Calculated properties

amorphous GeO2–BaO–SiO2 (39 mol% GeO2, 37 mol% BaO, 24 mol% SiO2)
functional: r2SCAN with HSE06's shift
remark: a learned potential made the glass
calculated E_Tauc: 5.01 eV
n (λ = 633 nm): 1.716

amorphous Hf0.79Y0.21O1.68N0.15
functional: r2SCAN+rVV10
remark: a learned potential made the glass
density: 8.701 g/cm3
elastic modulus: 154 GPa
cation coordination number (mean): 6.34
average nearest-neighbor bond length: 2.154 Å
formation energy per atom (E_form): -3.59 eV per atom

amorphous Al64Hf36 oxide
functional: r2SCAN with HSE06's shift
remark: a learned potential made the glass
calculated E_Tauc: 5.91 eV
n (λ = 633 nm): 1.853

amorphous Ge40Te36Si13Se11
functional: r2SCAN
remark: a learned potential made the glass
ε_s: 20.2

amorphous Ta2O5–Bi2O3–TiO2–BaO (47.2 mol% Ta2O5, 15.4 mol% Bi2O3, 26 mol% TiO2, 11.4 mol% BaO)
functional: r2SCAN+rVV10
remark: a learned potential made the glass
density: 7.305 g/cm3
elastic modulus: 78.9 GPa
cation coordination number (mean): 5.90
average nearest-neighbor bond length: 2.122 Å
formation energy per atom (E_form): -2.86 eV per atom

amorphous Zr36La26Si26Hf12 oxide
functional: r2SCAN with HSE06's shift
remark: a learned potential made the glass
calculated E_Tauc: 5.43 eV
n (λ = 633 nm): 1.977

amorphous SiO0.26N1.16
functional: r2SCAN
remark: a learned potential made the glass
ε_s: 7.82

amorphous Se49Sb26As25
functional: r2SCAN with HSE06's shift
remark: a learned potential made the glass
n (λ = 1550 nm): 3.384

amorphous Ta2O5-Sc2O3 (molar ratio 87:13)
functional: r2SCAN+rVV10
remark: a learned potential made the glass
density: 7.138 g/cm3
elastic modulus: 95.1 GPa
cation coordination number (mean): 5.72
average nearest-neighbor bond length: 1.985 Å
formation energy per atom (E_form): -3.10 eV per atom

amorphous SnO2–GeO2–SiO2–ZnO (53 mol% SnO2, 25 mol% GeO2, 13 mol% SiO2, 9 mol% ZnO)
functional: r2SCAN with HSE06's shift
remark: a learned potential made the glass
calculated E_Tauc: 2.89 eV
n (λ = 633 nm): 1.891

amorphous Si0.72Mg0.28O0.86N0.57
functional: r2SCAN+rVV10
remark: a learned potential made the glass
density: 2.823 g/cm3
elastic modulus: 138 GPa
cation coordination number (mean): 4.18
average nearest-neighbor bond length: 1.808 Å
formation energy per atom (E_form): -2.16 eV per atom

amorphous Se48Ge26Si26
functional: r2SCAN with HSE06's shift
remark: a learned potential made the glass
n (λ = 1550 nm): 2.866

amorphous Si0.92Al0.08O0.94N0.68
functional: r2SCAN+rVV10
remark: a learned potential made the glass
density: 2.767 g/cm3
elastic modulus: 149 GPa
cation coordination number (mean): 4.01
average nearest-neighbor bond length: 1.693 Å
formation energy per atom (E_form): -2.08 eV per atom

amorphous Ti60Ta21Nb19 oxide
functional: r2SCAN with HSE06's shift
remark: a learned potential made the glass
calculated E_Tauc: 4.09 eV
n (λ = 633 nm): 2.335

amorphous Ga2O3–MgO–ZnO (33.3 mol% Ga2O3, 40 mol% MgO, 26.7 mol% ZnO)
functional: r2SCAN with HSE06's shift
remark: a learned potential made the glass
n (λ = 633 nm): 1.869

amorphous SiO2–B2O3–Y2O3 (75 mol% SiO2, 14.4 mol% B2O3, 10.6 mol% Y2O3)
functional: r2SCAN+rVV10
remark: a learned potential made the glass
density: 2.717 g/cm3
elastic modulus: 53.7 GPa
cation coordination number (mean): 4.09
average nearest-neighbor bond length: 1.748 Å
formation energy per atom (E_form): -3.00 eV per atom

amorphous Fe67Ta19B14
functional: r2SCAN
remark: a learned potential made the glass
density: 10.08 g/cm3
⟨CN⟩: 12.4
average nearest-neighbor bond length: 2.587 Å
formation energy per atom (E_form): 0.0538 eV per atom

amorphous Al0.82Zr0.18O1.24N0.24
functional: r2SCAN
remark: a learned potential made the glass
ε_s: 12.1

amorphous Hf0.91Si0.09O1.41N0.4
functional: r2SCAN with HSE06's shift
remark: a learned potential made the glass
calculated E_Tauc: 4.00 eV
n (λ = 633 nm): 2.197

amorphous Si0.63B0.37O0.76N0.7
functional: r2SCAN
remark: a learned potential made the glass
ε_s: 5.35

amorphous Sb28Ga19Te53
functional: r2SCAN
remark: a learned potential made the glass
ε_s: 32.6

amorphous HfO2–La2O3–TiO2 (61.5 mol% HfO2, 18.3 mol% La2O3, 20.1 mol% TiO2)
functional: r2SCAN+rVV10
remark: a learned potential made the glass
density: 7.512 g/cm3
elastic modulus: 115 GPa
cation coordination number (mean): 6.43
average nearest-neighbor bond length: 2.218 Å
formation energy per atom (E_form): -3.69 eV per atom

amorphous Se37Ge33Sb30
functional: r2SCAN
remark: a learned potential made the glass
ε_s: 27.4

amorphous Ni43Co40B17
functional: r2SCAN
remark: a learned potential made the glass
density: 8.471 g/cm3
⟨CN⟩: 12.0
average nearest-neighbor bond length: 2.406 Å
formation energy per atom (E_form): 0.0302 eV per atom